Computed values

We ran hybrid DFT (HSE06) on polar orthorhombic (Pca21) ZrO2 with Ca on 6.25% of the cation sites and Mo on 6.25% of the cation sites (stress-free, one quasi-random Zr28Ca2Mo2O64 cell) (remark: not checked against measurements; uncertain, as one strain is very soft) and found that its Hill-averaged bulk modulus is 145 GPa and its modulus of rigidity (Hill average) is 83 GPa.